DFT results

According to HSE06, AlB2-type MgB2 (P6/mmm) has a near-Fermi-level density of states (DOS, window half-width ≈ 0.4 eV) of 0.190 states/eV per atom.
According to HSE06, tetragonal TaRhNiZn(100) (I4̄m2, tetragonal) (5.8 Å thick) has a work function φ of 4.44 eV.